Calculated properties

compound; symmetry; theory; remark; formation energy [eV/atom]
La3CoSb; Pm-3m; r2SCAN; -; -0.59
Zn₂CaSe₃; No. 156; PET-OMat-S (machine-learned potential); -; -0.99
Ga₃Au₆Nb₂Ta; No. 65; r2SCAN; -; -0.10
BaSrCa2I8; Immm; MACE-MPA-0 (machine-learned potential); -; -1.83
Ga₂AlBaSi; No. 107; PET-MAD-S 1.6 (machine-learned potential); -; -0.38
Au2Ag3In; P-6m2; vdW-DF-cx; doubtful: it includes the strain energy of another functional's geometry; 0.01
NiAg3; Pm-3m; MACE-MPA-0 (machine-learned potential); -; 0.19
EuSb2O4I; P4/mmm; HSE06; -; -1.72
CdSrBa₂S₄; No. 10; AM05; -; -1.59
cubic perovskite HfSnO₃; -; r2SCAN; -; -2.53
Ta₂BaSe₆; No. 162; SevenNet-l3i5 (machine-learned potential); -; -1.02
AlYLaIn; No. 216; SCAN; doubtful: it includes the strain energy of another functional's geometry; -0.55